DFT results

Mg2KRbH6 (P4/mmm, tetragonal), Na-for-K substitution, on 1 of 4 sublattice sites
functional: DFT-r2SCAN
calculated widest gap near the Fermi level: 3.086 eV
calculated gap between filled and empty levels: 3.086 eV

Ga2Al5BAs8 (Fmm2), neutral As vacancy (site 2 of 4), 32-atom cell
functional: BEEF-vdW
remark: doubtful
calculated widest gap near the Fermi level: 0.421 eV